- dried amorphous SiO2, with strained, exposed Si and 1.4 free OH per nm², tricarbonyl(trimethylenemethane)ruthenium adsorbed, 1.45 nm² cell: transition-state theory on rev-vdW-DF2//r²SCAN+rVV10 (remark: not checked against measurements; one patch of a glass that a learned potential made; the slab has a lower form) log10 of the first-order rate constant for molecular desorption in s⁻¹ at 150 °C 12.4